First-principles data

* WN in Pm-3m, He trapped at a vacancy of N, He next to 5 N: r2SCAN meta-GGA He vibrational energy ħω (lowest of three modes, frozen host lattice) 62 meV, second-lowest of the three local vibrational mode energies of He (host atoms fixed) 90 meV, highest He vibrational frequency ħω in the rigid-lattice approximation 90 meV
* a single Mg adatom on Si(111), with one F on each top Si atom: transition-state theory on r2SCAN+rVV10 (remark: this method missed its lab check on barriers; an idealized termination) site-to-site jump frequency per path along the easiest direction at 25 °C 6.9e+08 s⁻¹, site-to-site jump frequency per path along the easiest direction at 100 °C 4e+09 s⁻¹, site-to-site jump frequency per path along the easiest direction at 250 °C 3e+10 s⁻¹, site-to-site jump frequency per path along the easiest direction at 400 °C 9.2e+10 s⁻¹
* P-4m2 phase of Si₃Ge with bismuth substituted for 1.04% of its silicon atoms (3.8×10²⁰ dopants per cm³), ordered alloy, periodic array of neutral dopants, site beside 2 Si and 2 Ge, at the undoped r2SCAN lattice, site symmetry mm2, no spin-orbit coupling: LAK on r2SCAN geometries (remark: the same calculation in HSE06 missed its lab check; another form is close in energy, and other methods may prefer it) calculated Eg(doped) − Eg(undoped), taken between host-like band edges -0.015 eV
* amorphous In-Ga-Zn oxide (In:Ga:Zn = 1:2:1), O atom (bonded to 2 Ga and 1 Zn; 3.89 Å from the defect) at an O vacancy holding one H (charge +1; as H on metal; the missing O was bonded to 2 In, 1 Ga and 1 Zn; nearest metals Zn at 2.0 Å, In at 2.2 Å, In at 2.3 Å, Ga at 2.5 Å and In at 3.3 Å): r2SCAN meta-GGA (remark: such values missed their lab check; a learned potential made the glass) C_Q(¹⁷O) 4.96 MHz, electric-field-gradient (EFG) asymmetry η 0.36
* ALD surface step (CH₃)₂NNH₂* + O* → CH₃N(CH₂)NH₂* + OH* on Mo(110) with 10.7 nm⁻² of preadsorbed O, 1.12 nm² cell: optB88-vdW//rev-vdW-DF2 (remark: the same calculation in rev-vdW-DF2 missed its lab check on clean surfaces' barriers; the layer has a lower arrangement that the search missed; the layer rearranges into a higher form than its reference, and a lower one may exist) transition-state destabilisation relative to the clean surface, both energies referenced to the gas (positive = less stable) 1.01 eV
* zinc-blende GaP in F-43m, interstitial P, net spin 0 μB at charge +1 and 1 μB at charge 0, in a metastable form at charge 0: DD-r2SCAN (remark: other motions may carry the capture; the carrier changes its orbital on the way; such barriers missed their lab check, and real ones can be far lower) Marcus electron-capture barrier, q = +1 0.04 eV
* wurtzite AlN in P6₃mc, Co_Al, charge -1, spin 3/2, about C3v symmetry, nucleus: N with 4 Al at 1.89 to 1.90 Å, 3.09 Å from the atom with the most spin: PBEsol on HSE06 geometries isotropic part of the nitrogen-14 hyperfine tensor 0.96 MHz, ¹⁴N anisotropic hyperfine constant b (A∥ = a + 2b) 0.32 MHz, quadrupolar coupling constant CQ for nitrogen-14 -0.03 MHz, net spin within the atom's Voronoi cell 0.013 electrons
* GeTe in R3m, polar rhombohedral structure, in compression along [0001], other stresses relaxed: r2SCAN meta-GGA (remark: past the first instability in r2SCAN) dilatation ΔV/V0 at an applied compressive strain of 8% -5.2 %, dilatation ΔV/V0 at an applied compressive strain of 10% -6.3 %, dilatation ΔV/V0 at an applied compressive strain of 12% -7.3 %, dilatation ΔV/V0 at an applied compressive strain of 14% -8.3 %, dilatation ΔV/V0 at an applied compressive strain of 16% -9.0 %, dilatation ΔV/V0 at an applied compressive strain of 18% -9.5 %
* Si–N bond rupture upon H₃PO₄ attack on the silicon nitride model compound Si(NH₂)₃-NH₂ in aqueous media, 1 further explicit water, etchant at 1 mol/L, associative path: ωB97M-V/SMD//B3LYP-D4 (remark: this method missed its lab check; the change with temperature is unreliable; ωB97M-V's Si-N barriers are far below those from measured etch rates) Gibbs free energy barrier at 80 °C (largest rise from the reactants or any preceding minimum) 35.6 kJ mol⁻¹, log10 of the reaction rate per bond in 1/s from the Eyring equation at 80 °C with 1 M etchant 7.6, Gibbs free energy barrier at 160 °C (largest rise from the reactants or any preceding minimum) 32.6 kJ mol⁻¹, log10 of the reaction rate per bond in 1/s from the Eyring equation at 160 °C with 1 M etchant 9.0
* reaction Ni(Me-amd)2* → Ni(Me-amd)* + Me-amd* on Ni/Si-terminated NiSi(111) precovered with 7.8 Ni per nm², 1.54 nm² cell, Me-amd: N,N'-dimethylacetamidinate: harmonic transition-state theory on RPBE//rev-vdW-DF2 (remark: the saddle has no imaginary mode on a rigid slab; may be too fast, as any rise to the separated fragments isn't counted) log10 of the reaction probability per gas-surface collision at 300 °C 0.0
* initially bare tetragonal SrTiO3(001), TiO2-ended, after replacing 5.0 O per nm² by S, reaction O(surface) + 1/2 S2(g) → S(surface) + 1/2 O2(g), 1.21 nm² cell: RPBE//r2SCAN+rVV10 (remark: not checked against measurements; a rebuilt layer, which a real surface needn't reach) mean reaction energy between zero coverage and this coverage 1.41 eV
* single Br atom on free-standing monolayer 1H-MoS₂ with O substituting one S in the top layer: RPBE-D3(0) on r2SCAN+rVV10 geometries (remark: r2SCAN+rVV10 missed the one such barrier measured; bonds of the sheet break open; new bonds form within the sheet; the atom probably desorbs more easily than it passes; partly strain, at r2SCAN+rVV10's lattice constant) Eb (from above, from the landing site) 8.61 eV, bottom-to-top penetration barrier from the landing site 8.71 eV
* amorphous InZnO_x (In/Zn = 1/2), Zn atom (with a share of the trapped electrons; neighbours O at 1.96, 2.04 and 2.17 Å; nearest metal Zn at 2.48 Å; 4.04 Å from the defect) at interstitial H (charge -1; as a hydroxyl; nearest metals Zn at 2.5 Å, Zn at 2.6 Å, Zn at 2.6 Å, In at 2.7 Å and In at 2.7 Å): LAK on r2SCAN geometries (remark: such values missed their lab check; a learned potential made the glass; it may ionize in a larger cell; metals trap two of the electrons, and in HSE06 such forms are almost never as stable as charge +1; includes a lasting rearrangement of the glass) ⁶⁷Zn quadrupole coupling constant (C_Q) 24.6 MHz, electric-field-gradient (EFG) asymmetry η 0.71
* layered hexagonal AlN held planar, containing substitutional oxygen on 6.25% of anion sites compensated by vacancies on 2.08% of cation sites, clamped to the wurtzite phase's (0001) plane at -3% biaxial strain, Al47N45O3 cell: DFT-LDA (remark: not checked against measurements) relative energy (wurtzite film = 0) 629.9 meV per formula unit
* (101) face of α-cristobalite SiO₂ bearing 2.4 –OSi(CH3)3 and 2.4 –OH groups per square nanometer, gain peak (mostly the symmetric C-H stretch of CH3 bonded to Si) in the infrared difference spectrum (after less before, reacting groups only, field normal to the surface, 20 cm-1 line width) of the step O-H* + SiMe3(NMe2) → O-SiMe3* + HNMe2, 1.6 nm² cell: r2SCAN+rVV10 (remark: not checked against measurements; one of several forms of this termination; the product may have lower forms) gain in integrated IR intensity per cell, taken as that of one line of matching height 5.0 km/mol
* first transition state (TS1) along the pathway by which HBr breaks the Cd–Se bond of Cd(OH)(H₂O)₂-SeH (a cluster representing CdSe) in water, 3 further explicit waters, etchant at 1 mol/L, its parts already together, a path on which the metal first binds the new group; at this point: Cd-Br forms: ωB97M-V/SMD//B3LYP-D4 Wiberg bond order between the central Cd and the leaving Se 0.39, net atomic charge of the cadmium centre from intrinsic atomic orbitals 1.46 e, charge of the departing Se atom in the intrinsic atomic orbital basis -0.73 e, Wiberg bond order (WBO) of the forming cadmium–bromine bond 0.07
* gas-phase reaction Hf(CH3O)(MeCp)2(CH3) + SiH(NH2)3 → HfH(MeCp)2(CH3) + Si(NH2)3(OCH3), second reactant: a molecular model of a hydride on nitride; surface modeled: silicon nitride: transition-state theory with Eckart tunneling on PW6B95-D3(BJ)//ωB97X-D3(BJ) (remark: not checked against measurements; part of the path wasn't followed, so the barrier may be higher) log₁₀ of the rate coefficient in cm³ molecule⁻¹ s⁻¹ at 100 °C in the high-pressure limit -18.5, log₁₀ of the rate coefficient in cm³ molecule⁻¹ s⁻¹ at 200 °C in the high-pressure limit -18.1, log₁₀ of the rate coefficient in cm³ molecule⁻¹ s⁻¹ at 300 °C in the high-pressure limit -17.9, log₁₀ of the rate coefficient in cm³ molecule⁻¹ s⁻¹ at 400 °C in the high-pressure limit -17.7
* amorphous In-Ga-Zn oxide (In:Ga:Zn = 3:2:1), In atom (with a share of the trapped electrons; neighbours O at 2.13, 2.21, 2.41 and 2.52 Å; nearest metal In at 2.87 Å; 5.37 Å from the defect) at interstitial H (charge -1; as a hydroxyl; nearest metals Ga at 2.3 Å, Zn at 2.6 Å, In at 2.7 Å, Ga at 2.7 Å and Ga at 3.0 Å): r2SCAN meta-GGA (remark: such values missed their lab check, which had only other elements; a learned potential made the glass; it may ionize in a larger cell; metals trap two of the electrons, and in HSE06 such forms are almost never as stable as charge +1; the sign means little, as η is near 1) ¹¹⁵In quadrupolar coupling constant C_Q -231 MHz, electric-field-gradient (EFG) asymmetry η 0.99
* step CH₃OH* → CH₃O* + H* on hfac-precovered Ir(211) (1.6 hfac/nm²), 1.82 nm² cell, hfac: hexafluoroacetylacetonate: optB88-vdW//rev-vdW-DF2 (remark: not checked against measurements) reaction energy with each species adsorbed separately -0.26 eV
* YF₃(010) surface with one added formula unit of YF₃, reaction Y* + 3 F* + HCl(g) → YF2Cl(g) + HF(g) at the added Y atom (originally bonded to 6 F), 1.66 nm² cell: ωB97M-V//r2SCAN+rVV10 (remark: r2SCAN+rVV10 missed its lab check on which materials etch) overall energy of reaction per atom etched 3.41 eV
* the reaction HCOOH* → COOH* + H* on Ru(10-15) precovered with 8.9 O per nm², 1.35 nm² cell: harmonic transition-state theory on optB88-vdW//rev-vdW-DF2 (remark: the same calculation in rev-vdW-DF2 missed its lab check on clean surfaces' barriers; the layer rearranges into a higher form than its reference, and a lower one may exist; the search may have missed a lower arrangement of the layer) log10 of the forward rate constant in s⁻¹ at 200 °C 2.4, log10 of the forward rate constant in s⁻¹ at 300 °C 4.1, log10 of the forward rate constant in s⁻¹ at 400 °C 5.4, lg(k_rev/s⁻¹) at 300 °C, site-normalised, unit coverages 7.6
* hydroxylated α-Al2O3(1-102), with 4.1 terminal OH and 4.1 bridging OH per nm², after adsorbing 1.6 HCl per nm², reaction HCl(g) → HCl(surface, split or whole), 1.22 nm² cell: RPBE//r2SCAN+rVV10 (remark: not checked against measurements; the starting surface has a lower form) mean reaction energy between zero coverage and this coverage -1.43 eV, mean energy of reaction for raising the coverage from 0.8 per nm² to this value -1.44 eV
* single adatom of Co on Cu(100) with one quarter of its top-layer sites taken by W: transition-state theory on PBEsol (remark: not checked against measurements; a lower site may have been missed; the adatom is metastable, as it's lower once it enters or rearranges the surface; the adatom is partly embedded, or the surface buckles under it; the added element's arrangement is assumed; the prefactor is assumed, and may be tenfold off) per-path rate constant for adatom exchange with a surface atom at 25 °C 56 s⁻¹, per-path rate constant for adatom exchange with a surface atom at 100 °C 8600 s⁻¹, per-path rate constant for adatom exchange with a surface atom at 250 °C 2.6e+06 s⁻¹, per-path rate constant for adatom exchange with a surface atom at 400 °C 6.3e+07 s⁻¹
* W(CO)₃(a) → W(CO)₂(a) + CO(a) on the tungsten (110) surface: rev-vdW-DF2 (remark: this method puts whole depositions too far uphill) reaction energy with each species adsorbed separately -0.06 eV